First-principles data

DFT (r2SCAN) run on Ru3Al in Fm-3m, neutral Ru vacancy (next to 4 Al and 4 Ru), 32-atom cell finished: average DOS within approximately ±0.4 eV of the Fermi level = 1.065 states/eV per atom
DFT (r2SCAN) run on Si4 Ta3 V1 in Pmm2 finished: average DOS within approximately ±0.4 eV of the Fermi level = 0.387 states/eV per atom
DFT-PBE run on Al2 Mo1 N2 Ti3 in P3m1, neutral N-site vacancy (VN) (next to 3 Mo and 3 Ti), simulation box of 32 atoms finished: average DOS within approximately ±0.4 eV of the Fermi level = 0.538 states/eV per atom
LAK run on δ-TiN, Hf incorporated on the Ti sublattice (HfTi), sublattice concentration 1/16 finished: average DOS within approximately ±0.4 eV of the Fermi level = 0.392 states/eV per atom